DFT results

Mn$_{4}$Al$_{5}$Cr$_{3}$O$_{16}$ (P2/m) by r2SCAN+U => magnetic moment per atom 0.00 μ_B/atom
La$_{2}$CoO$_{2}$S$_{2}$ (P4$_{2}$/nmc) by r2SCAN => magnetic moment per atom 0.00 μ_B/atom